Calculated properties

carbon incorporated interstitially at the asymmetric Σ75 (3 -4 0)/(2 -11 10) interface between CsCl-type NiAl grains misoriented by 52.2°, ML-potential energy ranking 98 of 108 (1 = lowest energy), solute loading 0.81 atoms per nm² by DFT (r2SCAN) (remark: may depend on the cell's size) -> closest C-Ni approach 1.77 Å, Voronoi volume of the C solute 7.7 Å³